ordered Hg0.5Zn0.5S0.5Se0.5 (space group P3m1, no. 156), -0.8% (0001) biaxial strain / PET-MAD-S 1.6 (machine-learned potential) / lowest optical phonon at the zone centre (negative if imaginary): 17.02 cm⁻¹
AuPb2Sn2 (space group Ccc2, no. 37), +2% (001) biaxial strain / DFT-PBEsol / volume: 27 Å³/atom